Computed values

crystal, space group, case, method, remark, γ_surf [J m-2]
Fe2Co3Ge(10-10), P-3m1, 13.8 Å thick film, PET-OMat-S (machine-learned potential), -, 2.22
CaSb(10-10), P6_3/mmc, 12.3 Å thick film, r2SCAN, "doubtful: the cells may differ in a second way, such as a distortion that only some of them made, so their differences needn't come from the stated change", 0.47
LaRuSn3(100), I4mm, 9.5 Å thick film, optPBE-vdW, doubtful: it includes the strain energy of another functional's geometry, 0.90
TaMo(110), I4/mmm, 14.4 Å thick film, r2SCAN, -, 3.47
Sc2Ga3AlN6(100), C2/m, 9.1 Å thick film, HISS+SOC, doubtful: it includes the strain energy of another functional's geometry, 2.36
Ru2IrSi3(101), P4/mmm, 5.6 Å thick film, r²SCAN+SOC, doubtful: it includes the strain energy of another functional's geometry, 1.86
AlB2-type ZrB2(10-11), -, 10.8 Å thick film, PBEsol, -, 3.19
LiReO3(11-20), R3c, 10.1 Å thick film, r²SCAN+rVV10, doubtful: it includes the strain energy of another functional's geometry, 1.48
Zr2Pd2AlSb(110), I-42d, 6.6 Å thick film, PBEsol, -, 1.84
PdCuGa(100), I4mm, 4.6 Å thick film, PET-MAD-S 1.6 (machine-learned potential), -, 1.59
SrAgP(11-20), P6_3/mmc, 6.5 Å thick film, HSE06, -, 0.96
CdCo2F6(11-20), P-31m, 10.3 Å thick film, BLYP, doubtful: it includes the strain energy of another functional's geometry, 0.46
MgTl2SiSe4(100), I-42m, 7.9 Å thick film, PET-MAD-S 1.6 (machine-learned potential), -, 0.20
CoNi2Au3Sn6(100), C2/m, 19.0 Å thick film, HSE06, doubtful: it includes the strain energy of another functional's geometry, 1.18
La4AgZn2Al(10-10), R-3m, 6.1 Å thick film, mBEEF, doubtful: it includes the strain energy of another functional's geometry, 0.84
CsLiCdTe2, I-4m2, "(100) surface, 9.2 Å film", PET-OMat-S (machine-learned potential), -, 0.25
La3Pt2CuIn3, P-62m, "(10-10) surface, 6.7 Å film", PBEsol, -, 1.22
ZrMoSi(001), Pnma, 8.2 Å thick film, PBEsol, -, 2.63
GdRuSi, P4/nmm, "(100) surface, 6.3 Å film", MACE-MPA-0 (machine-learned potential), -, 1.59
BeZn2SeTe2, P3m1, "(11-20) surface, 4.1 Å film", HSE06, -, 0.22
orthorhombic CaVO3(100), -, 8.0 Å thick film, r2SCAN, -, 1.02
Nb4W5(100), I4/mmm, 9.6 Å thick film, PBEsol, -, 3.89
BaZn2InSn(100), P4/nmm, 7.0 Å thick film, HISS, doubtful: it includes the strain energy of another functional's geometry, 0.76
CaScHf2N4(110), Imma, 11.4 Å thick film, r2SCAN, -, 1.29
FrAt, Pm-3m, "(110) surface, 13.2 Å film", HSE06, -, 0.10
VTe4(100), P4/mcc, 12.7 Å thick film, PBEsol, -, 0.20
RhCu3Al6(11-20), P3m1, 6.2 Å thick film, PET-MAD-S 1.6 (machine-learned potential), -, 1.42
Pd3Au(100), I4/mmm, 9.8 Å thick film, LDA, doubtful: it includes the strain energy of another functional's geometry, 2.02
BaMgAsF(100), P4/nmm, 10.9 Å thick film, SevenNet-l3i5+D3(BJ) (machine-learned potential), -, 0.84
MoPt2(001), Immm, 16.5 Å thick film, EAM (force field), -, 2.28
Mg4YAg(001), Pmma, 15.3 Å thick film, PET-MAD-S 1.6 (machine-learned potential), -, 0.97
Y3Au2Zn, P4/mmm, "(110) surface, 12.6 Å film", WC, doubtful: it includes the strain energy of another functional's geometry, 1.14